DFT results

F5KLiTm (space group P2_1/c)
functional: DFT (r2SCAN)
magnitude of the Li quadrupole coupling constant: 0.096 MHz
Li NQR frequency ν_NQR (highest line): 0.049 MHz

RbLuP2O7 (space group P21/c)
functional: DFT (r2SCAN)
mean Rb Bader volume: 27.4 Å^3
mean Lu Bader volume: 11.9 Å^3
mean P Bader volume: 2.8 Å^3
mean O Bader volume: 17.3 Å^3

AmClI (space group Pnma)
functional: r²SCAN+rVV10
V/N: 29.1 Å3/atom

BaGaSn3 (space group I4mm)
functional: DFT (r2SCAN)
perceptual lightness L*: 82
CIE a*: 1
colour coordinate b*: -4
colour coordinate C* (CIELAB): 4

MgHf3Co4 (space group R-3m)
functional: DFT (r2SCAN)
average interband ε₂ between 800 and 2500 nm: 16

NbRuZn4 (space group F-43m)
functional: DFT (r2SCAN)
bare conduction-electron plasma energy Ep: 2.83 eV
ħω of the lowest plasmon: 17.19 eV
solar-weighted absorptance of an optically thick sample: 44 %
daylight transmittance of a 10 nm film: 14 %
average interband ε₂ between 800 and 2500 nm: 26

CGdRu2Si (space group Cmcm)
functional: DFT (r2SCAN)
band center ε_3p − EF of occupied Si states: -3.64 eV
per-atom electron population of the occupied C(2p) states: 3.0
band center ε_2p − EF of occupied C states: -4.30 eV

In2MoO8Te (space group Cmmm)
functional: DFT (r2SCAN)
compression modulus: 139 GPa

MgSnY (space group I4/mmm)
functional: DFT (r2SCAN)
calculated band gap including spin-orbit coupling: 0.00 eV

CuHfPdRh (space group Pmmm)
functional: DFT (r2SCAN)
ρλ along the worst axis: 42.8 ×10⁻¹⁶ Ω m²

Ca7N9Si2Ta (space group P2_1/m)
functional: DFT (r2SCAN)
electron effective mass: 0.69 m_e

CaLa2N (space group P-3m1)
functional: r²SCAN+rVV10
ρλ along the worst axis: 38.7 ×10⁻¹⁶ Ω m²
current spin polarisation P: -40 %

MoNb14Pt (space group P4/mmm)
functional: DFT (r2SCAN)
energy width ΔE of the hyperbolic window: 0.00 eV
average interband ε₂ between 800 and 2500 nm: 46

Ca2In8Ni (space group P4/mmm)
functional: DFT (r2SCAN)
modulus of rigidity (G): 27.5 GPa
Young's modulus of elasticity: 70.1 GPa
Poisson's ratio σ: 0.27
ρ_calc: 6.73 g/cm3
K: 51.8 GPa
AU: 0.02

C3H10Cl5Hg2N (space group P-1)
functional: r²SCAN+rVV10
average QTAIM charge of N: -1.08 e
average QTAIM charge of H: 0.12 e
average QTAIM charge of Hg: 0.89 e
average QTAIM charge of C: 0.24 e
average QTAIM charge of Cl: -0.53 e

Ga5Rh2 (space group C2/c)
functional: DFT (r2SCAN)
per-atom electron population of the occupied Rh(4d) states: 8.4
band center ε_4d − EF of occupied Rh states: -3.27 eV
per-atom electron population of the occupied Ga(4s) states: 1.1
band center ε_4s − EF of occupied Ga states: -6.82 eV
per-atom electron population of the occupied Ga(4p) states: 1.9
band center ε_4p − EF of occupied Ga states: -4.27 eV

GaInO5Sn (space group P2/m)
functional: DFT (r2SCAN)
electron effective mass for density of states calculations: 0.25 m_e
electron effective density of states (Nc) at 300 K: 3.2e+18 cm⁻³
E_CB2 − E_CB1: 1.85 eV
hole mass: 11 m_e
valence-band density-of-states effective mass: 12 m_e
effective density of states for holes at T = 300 K: 1.1e+21 cm⁻³

CrCu2Pt3 (space group Cmmm)
functional: DFT (r2SCAN)
V/N: 13.7 Å3/atom

HgIInSe (space group P3m1)
functional: r²SCAN+rVV10
V/N: 32.6 Å3/atom

CrKO7P2 (space group P2_1/c)
functional: r²SCAN+U shifted to the HSE06 gap
refractive index at 589 nm in a direction 36° from the a axis: 1.65
n(589 nm) at 53° from c: 1.66
refractive index along the b axis at 589 nm: 1.67

CaGe2P2 (space group P4_2mc)
functional: r²SCAN shifted to the HSE06 gap
calculated absorption onset relative to the band gap: 1.12 eV
optical absorption edge at 10 μm⁻¹ (direct transitions only): 2.31 eV
direct absorption coefficient at 589 nm: 2.6 per μm
ideal solar cell efficiency for a 0.5 μm thick absorber with direct absorption only: 8.7 %

NiSnZr4 (space group P4/mcc)
functional: DFT (r2SCAN)
density of states at the Fermi level: 0.89 per eV per atom

BaCr2O8Rb2 (space group R-3m)
functional: r²SCAN shifted to the HSE06 gap
optical absorption edge at 1 μm⁻¹ (direct transitions only): 4.65 eV
calculated absorption onset relative to the band gap: 0.18 eV
optical absorption edge at 10 μm⁻¹ (direct transitions only): 4.66 eV
direct absorption coefficient at 589 nm: 0.00 per μm
ideal solar cell efficiency for a 0.5 μm thick absorber with direct absorption only: 0.0 %

BiIn3S4 (space group Cc)
functional: r²SCAN+rVV10
single-crystal elastic constant C46: -2.5 GPa

HoNa2S4Tm (space group P2/m)
functional: DFT (r2SCAN)
electron effective mass: 0.56 m_e

FMn3O5 (space group P-1)
functional: r²SCAN+U
single-crystal elastic constant C45: 30.6 GPa
single-crystal elastic constant C46: 11.5 GPa
single-crystal elastic constant C56: 35.1 GPa

AgH2PSe4 (space group P1)
functional: r²SCAN shifted to the HSE06 gap
refractive index for 589 nm light polarised at an angle of 27° to the b-axis: 2.47
refractive index at 589 nm in a direction 41° from the a axis: 2.58
n(589 nm) at 57° from c: 2.73

AtK4O6 (space group R-3c)
functional: DFT (r2SCAN)
mean K Bader volume: 20.3 Å^3
mean At Bader volume: 11.1 Å^3
mean O Bader volume: 17.9 Å^3

AmNa8O18Si6 (space group R-3m)
functional: DFT (r2SCAN)
principal EFG component Vzz at the Si site: -4.45 ×10²¹ V/m²
EFG asymmetry parameter η at the Si site: 0.49

Rb2UO2Cl4·2H2O (space group P-1)
functional: DFT (r2SCAN)
average QTAIM charge of Rb: 0.89 e
average QTAIM charge of U: 2.88 e
average QTAIM charge of O: -1.08 e
average QTAIM charge of H: 0.59 e
average QTAIM charge of Cl: -0.68 e

RuSbSc4 (space group P2_1/m)
functional: DFT (r2SCAN)
magnitude of the Sb quadrupole coupling constant: 168 MHz
Sb NQR frequency ν_NQR (highest line): 48.8 MHz

NaFeTaSe3 (space group P21/m)
functional: DFT (r2SCAN)
E_above_hull: 10 meV/atom
cohesive energy: 4.45 eV per atom
ρ_calc: 6.62 g/cm3
energy of formation including the spin-orbit interaction: -0.895 eV per atom